DFT results

| crystal | space group | case | theory | computed E_g^dir [eV] |
|---|---|---|---|---|
| C7H5F2NO | P21, monoclinic | P = 6 GPa | rVV10 | 3.342 |